Simulation summary

Formula & Space group & System & Method & Remark & Result \\
\hline
tetragonal HgAu2SiTe4 & I-42m & - & LDA & - & mean atomic volume 29.3 Å³ per atom \\
HfCoSi & F-43m & - & PBE & - & elastic-constant Debye temperature TD 309.7 K \\
stannite-type SnZnCu2Se4 & - & lead on the copper site (Pb_Cu), sublattice concentration 1/8 & vdW-DF-cx & doubtful: it includes the strain energy of another functional's geometry & energy of substitution 0.59 eV \\
Sr2HfZrS4O2 & C2/m & - & BLYP & doubtful & hole effective mass (harmonic mean over directions) 0.820 m_0 \\
Pb2SeS & C2/m & - & PET-OMAD-S (machine-learned potential) & - & mean atomic volume 27.1 Å³ per atom \\
tetragonal scheelite VBiO4 & - & (001)-oriented surface, 5.8 Å thick film & PBEsol & - & E_surf 0.35 J/m² \\
trigonal Sn3S2Se4 & P3m1 & - & PBE+D3(BJ) & - & a 3.779 Å; lattice constant c 18.02 Å \\
monoclinic Sn2Sb2Se5 & Cm & (010)-oriented surface, 5.9 Å thick film & LDA & doubtful: it includes the strain energy of another functional's geometry & E_surf 0.19 J/m² \\